Simulation summary

We ran r²SCAN on Li3NbO4 (P2/c) and found that its electron density of states mass is 2.2 m_e, its effective density of conduction states at 300 K is 7.9e+19 per cm³, its distance to the next conduction band is 0.04 eV, its hole mass is 2.8 m_e, its hole density of states mass is 7.6 m_e and its effective density of valence states at 300 K is 5.2e+20 per cm³. When MgNiPt2O6 (#65) is calculated with r²SCAN+U, the bulk modulus is 218 GPa. We ran r²SCAN on Li2BaAl2Ge2 (R-3m) and found that its absorption of a small sphere in water (400 to 700 nm) is 8.9 μm²/μm³ and its absorption of a small sphere in water (700 to 1350 nm) is 2.8 μm²/μm³. We ran r²SCAN on Mg6Ag5Ga (#65) and found that its mean Bader charge (Mg) is 1.55 e, its mean Bader charge (Ag) is -1.56 e and its mean Bader charge (Ga) is -1.54 e.